Simulation summary

We ran r2SCAN+rVV10//rev-vdW-DF2 on the bond scission of adsorbed NH2N that gives NH2* and N* on ruthenium (0001) (remark: not checked against measurements) and found that its ΔE of reaction with adsorbates at infinite separation is -1.70 eV.
We ran optB88-vdW//rev-vdW-DF2 on the reaction MoHCp2* → MoH(Cp)* + (Cp)* on Mo(110) (remark: this method puts whole depositions too far uphill) and found that its ΔE of reaction with adsorbates at infinite separation is -0.24 eV.